With r²SCAN+rVV10, we obtain for a neutral Bi atom on Si's site in Cl-covered Si(110) (1.25 nm² cell) (remark: includes the strain of a crowded layer) a mean Bi–host bond length ⟨d⟩ at a site in the outermost atomic layer of 2.70 angstrom, an average bismuth–host bond length (bismuth in the second atomic layer) of 2.68 angstrom, an average Bi–host bond length for Bi in the third atomic layer of 2.66 angstrom, a mean Bi-host bond length in the third subsurface layer of 2.65 angstrom, a mean Bi-host bond distance (Bi in the 6th atomic layer) of 2.64 angstrom and a mean bond length of Bi to its host neighbors in the outermost layer, with that site's Cl taken off of 2.65 angstrom. Calculations on interstitial H in the near-interface region of the Al₂O₃/In₀.₅Ga₀.₅As(110) system (8.0 Å into the In0.5Ga0.5As from interface 2, the lower (110) face of In0.5Ga0.5As against Al2O3, bonded to 1 As at charge +1, bonded to 1 Ga at charge -1) with TASK (remark: one site in one model; the same calculation in HSE06 missed its lab check) yield a +1/-1 trap level above the In₀.₅Ga₀.₅As valence band edge of 0.61 eV. With rev-vdW-DF2, we obtain for the reaction Si3H8* → SiH3SiHSiH3* + H* on Si-terminated C54-TiSi2(111) precovered with 4.4 CH3CH(CH3)O per nm² (1.36 nm² cell) (remark: this method missed its lab check on clean surfaces' barriers; the surface itself rearranges; the layer rearranges into a lower form than its reference; an adsorbed state may be short-lived; it may split as it lands; the layer has a lower arrangement that the search missed; counts from the reactant's rearranged layer; the top may be too high, as its layer is in a higher form than the reactant's; the search may have missed a lower arrangement of the layer) an activation energy from the adsorbed reactant of 2.01 eV. With HSE06-D3(BJ)//r²SCAN+rVV10, we obtain for the reaction H* + H* → H2(g) (recombinative desorption; both atoms leave one Si atom) with both atoms from the first of two neighbouring top atoms that aren't dimerised (SiH-H and SiH-H) on H-covered Si(001)-2×1, strained by +3.0% in its plane (2.51 nm² cell) (remark: r2SCAN+rVV10 missed its lab check on barriers; the saddle may be that of another motion) an activation barrier, largest rise from a minimum to a saddle of 2.00 eV and an E_a,rev (largest minimum-to-saddle rise) of 0.15 eV. With HSE06, we obtain for an O atom (bonded to 1 Si at 1.70 Å and 2 Al at 1.90 to 1.96 Å; 2.7 Å from the defect's centre; 0.8 Å into the amorphous Al2O3 from the interface at the Si face (0001) of 4H-SiC) at interstitial H (charge -1; 2.8 Å into the amorphous Al2O3 from the interface at the Si face (0001) of 4H-SiC) in a stack of Al₂O₃/4H-SiC(0001) (remark: one small model of the interface; includes a wider rearrangement of the stack; atoms move off their sites) a ground-state IAO charge of O of -0.85 e. Calculations on the reaction Ir(hfac)(CO)2* → Ir(hfac)(CO)* + CO* on Ir(111) precovered with 5.6 CO per nm² (1.61 nm² cell, hfac: hexafluoroacetylacetonate) with harmonic transition-state theory on optB88-vdW//rev-vdW-DF2 (remark: the same calculation in rev-vdW-DF2 missed its lab check on clean surfaces' barriers; may be too fast, as any rise to the separated fragments isn't counted) yield a log10(k_f/s⁻¹) at 200 °C of 10.4, a log10(k_f/s⁻¹) at 300 °C of 10.8, a log10(k_f/s⁻¹) at 400 °C of 11.1 and a log10 of the reactive uptake coefficient at 300 °C, excluding site blocking by the layer of 0.0. Calculations on an ordered monolayer of the amine C12H27N (R-NH2 → RNH2*, R = dodecyl) on clean AlN(101̄0) (3.24 molecules per nm², 1 per cell) with rev-vdW-DF2 (remark: protons moved, so the layer isn't quite the equation's product) yield a number of gauche defects in the tails of 0 per cell, an average number of molecule–surface bonds of 1 per molecule and an adsorbate–surface N–Al bond length of 1.84 angstrom. Calculations on H interstitial near the amorphous La₂O₃/amorphous HfO₂ interface (1.2 Å into the amorphous La2O3 from interface 1, bonded to 1 O at charge +1, bonded to 3 La at charge -1) with HSE06 (remark: one site in one model; includes a wider rearrangement of the stack; not converged with the cell's size; this method missed its lab check; includes rebonding) yield a 1D configuration coordinate offset ΔQ, charge states +1/-1 of 27.0 amu^½ Å. With rev-vdW-DF2, we obtain for gaseous Cr(C10H9)2 (C10H9 has SMILES Cc1ccc2cccc[c-]12) (from the crystal with space group P21/c, 4 formula units per primitive cell) a total dipole moment of 0.57 D and an average Cr–C bond length of 2.159 angstrom. Calculations on tellurium incorporated on the arsenic sublattice neighboring a vacancy on the gallium sublattice (Te_As–V_Ga) in cubic GaAs (net spin 2 μB at charge 0 and 1 μB at charge -1) with HISS yield a mass-weighted lattice relaxation ΔQ between the 0 and -1 charge states of 3.57 amu^½ Å and a maximum atomic displacement between charge states 0 and -1 of 0.17 angstrom. Calculations on an O atom (bonded to 1 H at 0.98 Å and 2 Al at 1.85 to 1.89 Å; bonded to the added H; 5.1 Å into the amorphous Al2O3 from the interface at the N face (000-1) of GaN) at interstitial H (charge +1; 5.3 Å into the amorphous Al2O3 from the interface at the N face (000-1) of GaN) in a stack of Al2O3 on GaN(0001) with HSE06 (remark: one small model of the interface; the glass has partly ordered; includes a wider rearrangement of the stack) yield a ground-state IAO charge of O of -0.77 e. Calculations on the insertion WCl₅(g) + SiHCl(g) → W(SiHCl₂)Cl₄(g) with ωB97X-D3(BJ) (remark: the bond is only partly broken in the product) yield a W···Cl separation in the product after cleavage of this bond of 2.73 angstrom, a Mayer bond index for the cleaved W-Cl bond in the product of 0.31, a new W–Si bond length in the product of 2.49 angstrom, a Mayer bond order (MBO) of the newly formed W–Si bond in the product of 0.86, a new Si–Cl bond length in the product of 2.09 angstrom and a Mayer bond order (MBO) of the newly formed Si–Cl bond in the product of 0.99. With optB88-vdW//rev-vdW-DF2, we obtain for BOC(CH₃)(CHC(CH₃)(O)) adsorbed on the Pt(111) surface (remark: the same calculation in rev-vdW-DF2 missed its lab check) a formation energy relative to BH₃(g), H₂O(g), CH₄(g) and H₂(g) of 1.85 eV. With DD-PBE0 on HSE06 geometries, we obtain for yttrium incorporated on the aluminum sublattice neighboring yttrium incorporated on the aluminum sublattice (Y_Al–Y_Al) in corundum (Al₂O₃) (charge -1, spin 1/2, about C1 symmetry, nucleus: Y with 7 O at 2.08 to 3.05 Å, part of the defect and with the most spin) an integrated spin magnetization in the atom's Voronoi volume of 0.298 electrons. With LDA on r²SCAN+rVV10 geometries, we obtain for a free-standing (1̄11) slab of monoclinic (P21/c) ZrO₂ with 6 cation layers (bare, doped with 2 Sc for Zr and 1 O vacancy per 44 Å² cell, dopants in the middle layers) (remark: not checked against measurements) a Sc dopant solution energy vs. bixbyite Sc₂O₃ taken in and monoclinic ZrO₂ expelled of 0.802 eV per Sc and an absolute difference in vacuum-level step between the doped and undoped films of 0.11 eV. Calculations on the aqueous oxidation of the Si-Si bond of SiH(SiH3)2-SiH3 (a cluster model of silicon) by H2O2 with HCl (3 further explicit waters, etchant at 1 mol/L, its parts already together, one-step oxidation) with r²SCAN-D4/SMD//B3LYP-D4 (remark: this method missed its lab check; another saddle is lower in this method) yield a log10 of the per-bond transition state theory rate in s⁻¹ at 25 °C with 1 M preformed etchant complex of -4.0. With HSE06 (partly with r²SCAN force constants) + T-matrix, we obtain for scandium incorporated on the carbon sublattice (Sc_C) in 3C-SiC (charge +3, Sc relaxed off the site, like an interstitial beside a vacancy) (remark: not checked against measurements; the defect's scattering is probably a little low; a charged defect's resonance can depend on the cell's size; from a small supercell, whose images affect the defect strongly; rough, as an atom is too loosely held to be harmonic) a lowest phonon resonance frequency (sharp or broad resonance) in the scattering phase shifts of 1.3 THz. With HSE06-D3(BJ)//r²SCAN+rVV10, we obtain for the reaction Pd* + 2 Cl* + H2O(g) → Pd vacancy + PdCl(OH)(g) + HCl(g) at a top Pd atom (originally bonded to 4 Cl) on α-phase PdCl₂(110) (1.55 nm² cell) (remark: r2SCAN+rVV10 missed its lab check on which materials etch; another spin state is close in energy) a ΔE_rxn per atom removed (overall reaction) of 6.43 eV. Calculations on the reaction Ge-O + NH3 → Ge-NH2 + H-O of one molecule with one Ge-O bond in GeO₂ in the amorphous state (at one 1.77 Å bond picked as typical, with the attacked Ge bonded to 4 O, and the leaving O to 2 Ge at an angle of 113° to the bond) with r²SCAN+rVV10 (remark: this method missed its lab check on reaction energies; a learned potential made the glass; other bonds change too; the attacked bond doesn't fully break) yield a ΔE_rxn (vs. free molecule + empty glass, negative = favourable) of 0.25 eV. With r²SCAN on HSE06 geometries, we obtain for a vacancy of P next to interstitial H in zinc-blende GaP (space group F-43m) (charge +1, spin 1/2, about Cs symmetry, nucleus: Ga with 4 P at 2.36 Å, 3.86 Å from the atom with the most spin) (remark: this charge is never the stable one) an integrated spin magnetization in the atom's Voronoi volume of 0.021 electrons. With RPBE//rev-vdW-DF2, we obtain for the reaction cyclo[CH2CH2CH2CH2CH2]* → cyclo[CH2CH2CH2CH2CH]* + H* on Sc/Si-terminated ScSi(010) (axes c < a < b) (remark: not checked against measurements) a surface reaction energy ΔE, each adsorbate in its own cell of 0.17 eV. Calculations on antiparallel bilayer CaI₂ with the upper layer slid 5/12 of the unit cell's long diagonal away from AbC CbA stacking (sites lettered from the bottom, anions in capitals, AbC AcB is at 1/3) with r²SCAN+rVV10 (remark: not checked against measurements) yield an energy referenced to the AbC AcB stacking order of 9.23 meV per unit cell, a spacing of the atomic planes bounding the van der Waals gap of 3.563 angstrom and a potential step (top vacuum minus bottom vacuum) of -5.2 mV. With r²SCAN+rVV10 with HSE06 band edges, we obtain for W on Ge's site in Ge4SeS3 (space group P-1) (an ordered alloy, on the 2i site with 3 S neighbours at a mean 2.44 Å) (remark: spin-orbit coupling matters here, and is left out; less sure for a partly filled d or f shell) a (+1/0) level relative to the valence band maximum of 0.66 eV, a (+1/0) level's depth below the conduction band minimum of 0.96 eV, a (0/−1) level relative to the valence band maximum of 0.93 eV, a (0/−1) level's depth below the conduction band minimum of 0.69 eV, a (−1/−2) level relative to the valence band maximum of 1.18 eV and a (−1/−2) level's depth below the conduction band minimum of 0.44 eV. With HISS, we obtain for a Si dangling bond (backed by two Ge and one Si) near the interface of HfO2/SiO2 on Si0.75Ge0.25(001) strained to Si (0.6 Å into the Si0.75Ge0.25 from interface 4, the lower (001) face of Si0.75Ge0.25 against SiO2, total charge -1, reaction: Si-H → bare Si + H in a nearby bond) (remark: one path at one site in one model; the bonds that change differ from those named; the same calculation in HSE06 missed its lab check) a reverse barrier of 0.61 eV. Calculations on an O atom (of a hydroxyl; neighbours Ga at 1.86 Å (which has 4 O), In at 2.19 Å (6 O); H at 0.995 Å; 1.0 Å from the defect) at interstitial H (charge +1; as a hydroxyl; nearest metals Ga at 2.5 Å, In at 2.7 Å, Zn at 2.8 Å, Ga at 3.1 Å and In at 3.1 Å) in a-In–Ga–Zn–O with cation ratio In:Ga:Zn = 3:2:1 with r²SCAN ΔSCF (remark: a learned potential made the glass; includes a lasting rearrangement of the glass; without the cell's charged background, about 0.2 eV higher per unit of positive charge) yield a ΔBE(O 1s) relative to the O mean in the defect-free film of 2.08 eV. With HSE06 (relaxed in HSE06), we obtain for an O vacancy holding one H in amorphous In-Sn oxide (In:Sn = 1:1) (Fermi level at the conduction band minimum, against ½O2 and ½H2) (remark: a learned potential made the glass; not checked against measurements) a site-to-site standard deviation of the formation energy in charge state +1 of 0.43 eV. With rev-vdW-DF2, we obtain for the reaction Ru(chd)(CO)3* → Ru(chd)(CO)2* + CO* on Al-terminated RuAl(100) precovered with 6.2 CH3 per nm² (1.61 nm² cell, chd: 1,3-cyclohexadiene) a Ru-C bond length in the transition state (breaking bond) of 2.89 angstrom, a magnitude of the imaginary frequency at the transition state in the rigid-slab approximation of 119 1/cm, a net Bader charge on the adsorbate in the activated complex of -3.14 e and a change in forward activation energy on including zero-point energy of -0.06 eV. Calculations on HBr-adsorbed a-InGaZnO₄ (12.0 HBr/nm², initially bare surface) (1.16 nm² cell) with r²SCAN+rVV10 (remark: a rebuilt layer, which a real surface needn't reach; from a provisional projection; one patch of a glass that a learned potential made) yield an ICOHP_avg,before of retained In–O back bonds for surface In that ends up bonded to 1 added Br of -4.60 eV and a final-state average ICOHP of the unbroken back bonds to O of surface In atoms having 1 added Br neighbors of -4.66 eV. Calculations on halite-type ZnS with magnesium replacing 41.7% of the host cations (stress-free, one quasi-random Zn28Mg20S48 cell) with r²SCAN+rVV10 (remark: not checked against measurements) yield a unit-cell parameter a of 5.108 angstrom. With PBEsol ΔSCF on r²SCAN geometries, we obtain for an O atom (bonded to 2 Hf at 2.02 to 2.05 Å and 1 Y at 2.27 Å; bonded to the added Y; 4.8 Å into the monoclinic HfO2(001) from the electrode's outer plane) at Y on Hf's site (2.9 Å into the monoclinic HfO2(001) from the electrode's outer plane) in a stack of Ti₃AlC(001)/monoclinic HfO₂(001)/Ti₃AlC(001) (remark: atoms' shifts narrowly missed their lab check; one small model of the interface; the stack's own moments are left out) an O 1s BE shift vs. the same atom without the defect of -0.26 eV, an O 1s chemical shift due to initial-state effects, relative to the same atom in the defect-free system of -0.33 eV and a screening part of the defect-induced O 1s core-level shift (same atom, with vs. without the defect) of 0.07 eV. With HSE06 on r²SCAN geometries, we obtain for an H atom (of a hydroxyl; nearest O at 0.977 and 1.91 Å; its O has Zn at 1.98 Å (which has 4 O), Zn at 2.07 Å (5 O), Zn at 2.40 Å (5 O)) at interstitial H (charge +1; as a hydroxyl; nearest metals Zn at 2.4 Å, Zn at 2.5 Å, Zn at 2.6 Å, Zn at 2.8 Å and Zn at 2.8 Å) in amorphous Ga-Zn-O with Ga:Zn = 1:5 (remark: such values missed their lab check, which had only other elements; a learned potential made the glass) a NQCC C_Q for ²H of 0.259 MHz and an EFG asymmetry parameter η of 0.03. With transition-state theory with Eckart tunneling on ωB97M-V//ωB97X-D3(BJ), we obtain for the gas-phase protolysis Pt(CH3)CpCl2 + HCl → PtCpCl3 + CH4 (remark: this method missed its lab check on rates) a log10 of the high-pressure-limit rate constant (cm³ molecule⁻¹ s⁻¹) at 100 °C of -36.4, a log10 of the high-pressure-limit rate constant (cm³ molecule⁻¹ s⁻¹) at 200 °C of -31.4, a log10 of the high-pressure-limit rate constant (cm³ molecule⁻¹ s⁻¹) at 300 °C of -28.1 and a log10 of the high-pressure-limit rate constant (cm³ molecule⁻¹ s⁻¹) at 400 °C of -25.8.